Simulation summary

Cr2ZnGa [I4/mmm, No. 139] by PET-OMat-S (machine-learned potential) => θ_D from elastic constants 306.0 K
AgAu3In [C2/c, No. 15] by PBEsol => θ_D from elastic constants 160.5 K
KAuH3 [I4/mmm] by PBEsol => θ_D from elastic constants 222.6 K
NiAg5 [Cmmm, No. 65] by PBEsol => θ_D from elastic constants 254.8 K
Ag2CuAl [P4/mmm, No. 123] by r2SCAN => θ_D from elastic constants 276.6 K
ordered Y2Se0.5Te2.5 [C2/m, No. 12] by r2SCAN => θ_D from elastic constants 200.1 K
ordered In0.875Ga0.125P0.25As0.75 [Pmm2, No. 25] by PET-OMat-S (machine-learned potential) => θ_D from elastic constants 253.3 K
TaAg [P4/mmm, No. 123] by HSE06 => θ_D from elastic constants 251.9 K
K2InH5 [P4/mmm] by vdW-DF-cx => θ_D from elastic constants 265.0 K
CuFe2Si [Fm-3m] by BEEF-vdW => θ_D from elastic constants 419.4 K
BaAuCu2 [R-3m, No. 166] by PBEsol => θ_D from elastic constants 168.8 K
TiLi [P4/nmm, No. 129] by PBEsol => θ_D from elastic constants 322.6 K
CaYPt2Ga [Imm2, No. 44] by HSE06 => θ_D from elastic constants 240.8 K
U2N2Te [P-3m1] by PBEsol => θ_D from elastic constants 307.7 K
MnNi2Ga3 [P4/mmm, No. 123] by r2SCAN (remark: not the ground state) => θ_D from elastic constants 346.0 K
YAlCO [R-3m] by PBEsol => θ_D from elastic constants 683.4 K
Y4AlSiNO8 [P21/c, No. 14] by r2SCAN => θ_D from elastic constants 545.9 K
cadmium(II) oxide [Fm-3m, No. 225] by r2SCAN => θ_D from elastic constants 365.3 K; vs experimental value: Debye temperature 450 K
dichromium nitride [Pbcn, No. 60] by PBEsol => θ_D from elastic constants 705.3 K
omega-phase titanium by r2SCAN => θ_D from elastic constants 500.3 K; vs experimental value: Ti (phase not stated): Debye temperature 420 K (mostly from low-temperature calorimetry)
Ga5Te6 [C2/m, No. 12] by r2SCAN => θ_D from elastic constants 230.6 K
uranium antimonide [P63/mmc, No. 194], started as NiAs type by PET-OMat-S (machine-learned potential) => θ_D from elastic constants 172.2 K
Ca2IrBiO6 [R-3, No. 148] by r2SCAN => θ_D from elastic constants 374.7 K
ordered Zr0.5Ti0.5MoSi [Pmn21, No. 31], on the lattice of HfZrMo2Si2 by r2SCAN => θ_D from elastic constants 500.0 K
In5BAs6 [Pm, No. 6] by PET-OMAD-S (machine-learned potential) => θ_D from elastic constants 240.7 K
ordered K0.5Na0.5TaO3 [Amm2, No. 38] by PBEsol => θ_D from elastic constants 591.1 K
LuTiTaO6 [P-31c, No. 163] by PBEsol => θ_D from elastic constants 480.1 K
Mn5Ga2Sn [I-4m2] by PET-OMat-S (machine-learned potential) (remark: not the ground state) => θ_D from elastic constants 384.3 K
RuCrIr6 [P4/mmm, No. 123] by PET-OMat-S (machine-learned potential) (remark: not the ground state) => θ_D from elastic constants 444.6 K
FeIn4 [Im-3m, No. 229] by optB86b-vdW (remark: doubtful) => θ_D from elastic constants 256.7 K
Rh5Cu3 [Cmmm, No. 65] by HSE12s => θ_D from elastic constants 391.7 K
ordered Cs0.5K1.5S [P-4m2, No. 115] by r2SCAN => θ_D from elastic constants 168.6 K